First-principles data

3C-SiC (F-43m) containing 1.5×10²¹ cm⁻³ of substitutional Cd_C (3.12% of the C sublattice) (neutral dopants in a periodic supercell, undoped r2SCAN lattice parameters, without SOC) was studied in r²SCAN (remark: not checked against measurements; its carriers are neither clearly free nor bound), where its cell volume times rms matrix element of the dopant potential between conduction states separated by 1.44 Å⁻¹ and lying 0.00 eV from the band edge equals 90 eV Å³.
cubic SrTiO3 (Pm-3m) with Si at 3.7% of the Ti positions and a dopant density of 6.2 × 10²⁰ /cm³ (neutral dopants in a periodic supercell, undoped r2SCAN lattice parameters, without SOC) was studied in LAK on r2SCAN geometries (remark: not checked against measurements), where its cell volume times rms matrix element of the dopant potential between conduction states separated by 0.54 Å⁻¹ and lying 0.04 eV from the band edge equals 28 eV Å³.
Within TASK on r2SCAN geometries, bismuth-doped GaSb (F-43m) with a dopant concentration of 5.5×10²⁰ atoms/cm³ (3.12% of the antimony replaced) (periodic doping, neutral charge state, lattice vectors held at pristine r2SCAN+rVV10 values, SOC off) (remark: not checked against measurements) is found to have a cell volume times rms matrix element of the dopant potential between conduction states separated by 0.89 Å⁻¹ and lying 0.14 eV from the band edge of 28 eV Å³.
ZnO (P63mc) with As on 2.78% of the Zn sites (1.2×10²¹ cm⁻³) (periodic array of neutral dopants, at the undoped r2SCAN lattice, site symmetry m, no spin-orbit coupling) was studied in LAK on r2SCAN geometries (remark: not checked against measurements; another form is close in energy, and other methods may prefer it), where its cell volume times rms matrix element of the dopant potential between conduction states separated by 0.60 Å⁻¹ and lying 1.05 eV from the band edge equals 140 eV Å³.
Within TASK on r2SCAN geometries, hexagonal ZnO (P63mc) with P substituting for 6.25% of the Zn atoms (2.6×10²¹ cm⁻³) (periodic neutral dopants, r2SCAN lattice of the undoped material, dopant site symmetry m, SOC not included) (remark: not checked against measurements) is found to have a cell volume times rms matrix element of the dopant potential between conduction states separated by 0.60 Å⁻¹ and lying 1.05 eV from the band edge of 180 eV Å³.
Within r²SCAN, Si3Ge (P-4m2) with Pb on 6.25% of the Ge sites (7.5×10²⁰ cm⁻³) (ordered alloy, periodic array of neutral dopants, at the undoped r2SCAN lattice, no spin-orbit coupling) (remark: not checked against measurements) is found to have a cell volume times rms matrix element of the dopant potential between conduction states separated by 0.57 Å⁻¹ and lying 0.21 eV from the band edge of 18 eV Å³.
3C-SiC (F-43m) with Se on 3.12% of the C sites (1.5×10²¹ cm⁻³) (periodic array of neutral dopants, at the undoped r2SCAN lattice, no spin-orbit coupling) was studied in r²SCAN (remark: not checked against measurements), where its cell volume times rms matrix element of the dopant potential between conduction states separated by 1.44 Å⁻¹ and lying 0.00 eV from the band edge equals 150 eV Å³.
bismuth-doped InSb (F-43m) with a dopant concentration of 4.5×10²⁰ atoms/cm³ (3.12% of the antimony replaced) (periodic doping, neutral charge state, lattice vectors held at pristine r2SCAN+rVV10 values, SOC off) was studied in HSE06 on r2SCAN geometries (remark: not checked against measurements), where its cell volume times rms matrix element of the dopant potential between conduction states separated by 0.83 Å⁻¹ and lying 0.74 eV from the band edge equals 20 eV Å³.
Within TASK on r2SCAN geometries, InGaZnO4 (R3m) with Ta on 6.25% of the Zn sites (7.7×10²⁰ cm⁻³) (crystal with Ga and Zn in separate layers, periodic array of neutral dopants, at the undoped r2SCAN lattice, site symmetry m, no spin-orbit coupling) (remark: not checked against measurements) is found to have a cell volume times rms matrix element of the dopant potential between conduction states separated by 0.60 Å⁻¹ and lying 1.09 eV from the band edge of 38 eV Å³.